{"compound": "ScInO3", "space_group": "P3m1", "method": "WC", "heat of formation [eV atom⁻¹]": -2.51}
{"compound": "WVO4", "space_group": "I-4m2", "method": "optB88-vdW", "remark": "doubtful: it includes the strain energy of another functional's geometry", "heat of formation [eV atom⁻¹]": -2.39}
{"compound": "Pd2Pt2GeSi3", "space_group": "Pm", "method": "MACE-MPA-0 (machine-learned potential)", "frequency of the lowest Γ-point optical mode (negative values denote imaginary frequencies) [cm-1]": 52.93}
{"compound": "Cu3In2AlO6", "space_group": "P-3m1", "method": "PBEsol+U", "volume [Å³/atom]": 12.4}